Computed values

| crystal | space group | case | functional | result |
|---|---|---|---|---|
| Lu4Ag2LiCuS8 | Cm, monoclinic | - | PET-OMAD-S (machine-learned potential) | volume 20.4 Å³/atom |
| Li2IrReO6 | R-3 | neutral Li vacancy, 40-atom cell, from the pure elements | SevenNet-0 (machine-learned potential) | formation energy 2.71 eV |